tetragonal ZrIr2Li intermetallic in P4/mmm by LDA → volume 14.5 Å³ per atom
monoclinic Ba2CN2BrI in Cm, at p = 3 GPa by HSE06+BSE → binding energy of the lowest direct exciton 1.145 eV, energy of the lowest bright exciton 4.421 eV, refractive index at 589 nm with excitons 2.105